Calculated properties

Compound, Symmetry, Functional, Average of the 6 shortest interatomic distances from the Bi site [Å]
monoclinic Bi3InSTe5, "Cm, #8", r2SCAN+rVV10, 3.093
monoclinic Bi4SSeTe4, "Cm, #8", r2SCAN+D3(BJ), 3.090
monoclinic AsBiTe3, "C2/m, #12", r2SCAN+D3(BJ), 3.103
Bi4Se4TeS, C2/m, r2SCAN+rVV10, 2.990
monoclinic Bi8Ga3In5, "C2/m, #12", r²SCAN, 3.074
monoclinic BaBiLaO6Sr, "Cm, #8", HSE06, 2.101